Sr4TiO6 in R-3c, No. 167 by r²SCAN -> cell volume per atom 14.8 Å^3/atom